DFT results

Within HSE06 (partly with r2SCAN force constants) + T-matrix and Boltzmann transport, the point defect Cl_As in ZB gallium arsenide ([defect] = 1×10²⁰ cm⁻³, q = +2, ignoring scattering from mobile carriers) (remark: the same calculation in r2SCAN missed its lab check on dopants that give free carriers; the defect's scattering is probably a little low; rough, as a distortion around the defect is nearly unstable) is found to have a loss of lattice thermal conductivity (LTC) at 300 K of 58 % and an increase in thermal resistivity at 300 K of 30 m K/kW. Within r2SCAN + T-matrix and Boltzmann transport, the point defect Fe_Si in β-silicon nitride (charge state -1, 5 unpaired electrons, free-carrier scattering neglected, defect concentration 1 × 10²⁰ cm⁻³, directionally averaged) (remark: this method missed its lab check on dopants that give free carriers; the defect's scattering is probably a little low; leaves out scattering by the defect's spin or reorientation; this method makes the pure crystal's conductivity far too high; a defect's relative effect may be much too large) is found to have a loss of lattice thermal conductivity (LTC) at 300 K of 54 %. Within HSE06 (partly with r2SCAN force constants) + T-matrix and Boltzmann transport, C on In's site in zinc-blende InP [F-43m] (charge +1, no free-carrier scattering, 1e20 defects/cm³) (remark: the same calculation in r2SCAN missed its lab check on dopants that give free carriers; the defect's scattering is probably a little low) is found to have a loss of lattice thermal conductivity (LTC) at 300 K of 62 % and an increase in thermal resistivity at 300 K of 23 m K/kW. The point defect Sn_Si in 4H-silicon carbide [P63mc] (polytype 4H, site Si_h, defect charge q = 0, defect conc. 1E20/cm3, directional avg.) was studied in PBEsol (partly with r2SCAN force constants) + T-matrix and Boltzmann transport (remark: the same calculation in r2SCAN missed its lab check; from a small supercell, whose images affect the defect strongly), where its loss of lattice thermal conductivity (LTC) at 300 K equals 63 % and its increase in thermal resistivity at 300 K equals 4.0 m K/kW. Within r2SCAN + T-matrix and Boltzmann transport, the point defect Si_Al in cubic aluminum phosphide ([defect] = 1×10²⁰ cm⁻³, q = +1, ignoring scattering from mobile carriers) (remark: this method missed its lab check on dopants that give free carriers; the defect's scattering is probably a little low) is found to have a loss of lattice thermal conductivity (LTC) at 300 K of 16 % and an increase in thermal resistivity at 300 K of 1.7 m K/kW. Within r2SCAN + T-matrix and Boltzmann transport, the point defect Mo_i in diamond cubic silicon [Fd-3m] (neutral defects at 1e20 cm⁻³) (remark: this method missed its lab check) is found to have a loss of lattice thermal conductivity (LTC) at 300 K of 58 % and an increase in thermal resistivity at 300 K of 8.5 m K/kW. Within PBEsol (partly with r2SCAN force constants) + T-matrix and Boltzmann transport, the point defect C_O in wurtzite zinc oxide (neutral charge state, spin moment 2 μB, defect density 1×10²⁰ cm⁻³, orientationally averaged) (remark: the same calculation in r2SCAN missed its lab check; leaves out scattering by the defect's spin or reorientation; the change in the bonds probably reaches beyond the atoms calculated; from a small supercell, whose images affect the defect strongly) is found to have a loss of lattice thermal conductivity (LTC) at 300 K of 20 % and an increase in thermal resistivity at 300 K of 5.5 m K/kW. A vacant Ga lattice site in beta-gallium oxide [C2/m] (tetrahedral Ga position, defect charge -3, defect conc. 1E20/cm³, carrier–phonon scattering omitted, directional avg.) was studied in PBEsol (partly with r2SCAN force constants) + T-matrix and Boltzmann transport (remark: the same calculation in r2SCAN missed its lab check on dopants that give free carriers; the defect's scattering is probably a little low; the change in the bonds probably reaches beyond the atoms calculated; probably a little high, from the phonon mesh; a lower structure may have been missed; this charge state may not be the stable one), where its loss of lattice thermal conductivity (LTC) at 300 K equals 27 % and its increase in thermal resistivity at 300 K equals 22 m K/kW.